{"formula": "trigonal Te", "sg": "P3221", "case": "+2.4% uniaxial strain along [0001]", "xc": "r²SCAN", "lowest optical phonon frequency at Γ (imaginary shown as negative) [1/cm]": 80.63}
{"formula": "PbBe3O4", "sg": "#190", "xc": "MACE-MPA-0 (machine-learned potential)", "E_form [eV per atom]": -2.4}
{"formula": "Ti7NiSi8", "sg": "#6", "xc": "MACE-MPA-0 (machine-learned potential)", "volume [Å³/atom]": 14}
{"formula": "InAl2P2As", "sg": "#156", "xc": "optB88-vdW", "remark": "doubtful", "electron effective mass [m0]": 0.12}